Computed values

* Bi₆Ti₃TeO₁₈ [P1]: DFT-r2SCAN elastic stiffness C24 4.6 GPa, elastic stiffness C25 2.4 GPa, elastic stiffness C26 5.8 GPa, elastic stiffness C34 -0.7 GPa, elastic stiffness C35 2.0 GPa, elastic stiffness C36 2.0 GPa
* Hg4CdSe5 [P3m1]: r2SCAN+rVV10 elastic stiffness C11 70.5 GPa, elastic stiffness C12 48.1 GPa, elastic stiffness C13 39.6 GPa, elastic stiffness C33 82.4 GPa, elastic stiffness C44 10.5 GPa, elastic stiffness C14 0.1 GPa
* La₅Zn₂O₂ [Ima2]: r2SCAN+rVV10 elastic stiffness C11 84.2 GPa, elastic stiffness C12 49.4 GPa, elastic stiffness C13 44.1 GPa, elastic stiffness C22 85.5 GPa, elastic stiffness C23 43.7 GPa, elastic stiffness C33 86.9 GPa
* C₂₄H₁₆Br₄Cu₂FeN₈ [P1̄]: r2SCAN+rVV10 elastic stiffness C45 -0.9 GPa, elastic stiffness C46 -4.0 GPa, elastic stiffness C56 -0.2 GPa